Compound  Symmetry  Case  Theory  Result
Fr2KLaI6  Fm-3m  -  DFT (PBEsol)  average volume per atom 52.1 Å³/atom
Ta₂ZnC  #166  -  hybrid DFT (HSE06)  average volume per atom 14.3 Å³/atom
Cs₂HgI  #63  -  PET-OMat-S (machine-learned potential)  bulk elastic modulus 5 GPa
Bi2ScAlO6  R3  +0.75% biaxial strain in the (0001) plane  PET-OMAD-S (machine-learned potential)  strain energy 1.283 meV atom⁻¹; half-trace of the in-plane stress tensor (compression negative) 2.269 GPa